## AuZr7O16 (P1)
r2SCAN results
theoretical band gap Eg: 0.81 eV

## Mg15SnNb32O96 (C2)
HSE06 results
theoretical band gap Eg: 2.10 eV

## BaInAlSe4 (P4/nbm)
HSE06 results
theoretical band gap Eg: 2.59 eV

## Ba15YbO4F24 (Cm)
PBE0 results
theoretical band gap Eg: 2.39 eV

## CdGaSbTe (R3m)
PBEsol results
theoretical band gap Eg: 0.00 eV

## Co5Ni2 (C2/m)
r2SCAN results
theoretical band gap Eg: 0.00 eV

## Zn7Be8OsS16 (P1)
HSE06 results
theoretical band gap Eg: 1.53 eV

## GeSe2 (Fdd2)
HSE06 results
theoretical band gap Eg: 2.46 eV
experiment: GeSe2 (amorphous, glass): optical gap = 2.24 eV (approximate)

## Ni12CuGe3 (P4/mmm)
r2SCAN results
theoretical band gap Eg: 0.00 eV

## SrSbSe2F (P4/nmm)
HSE06 results
theoretical band gap Eg: 0.16 eV

## Hf3InN (Cmcm)
HSE06 results
theoretical band gap Eg: 0.00 eV

## In2Zr3Te6 (C2/m)
r²SCAN+rVV10 results
theoretical band gap Eg: 0.00 eV

## PbSnO4 (P2/c)
HSE06 results
theoretical band gap Eg: 1.38 eV

## Bi15AlO24 (P1)
r²SCANh results
theoretical band gap Eg: 3.28 eV

## GaSnO(BO3) (Pnma)
HSE06 results
theoretical band gap Eg: 3.96 eV

## Cu2HgSnTe3S (Cm)
HSE06 results
theoretical band gap Eg: 0.37 eV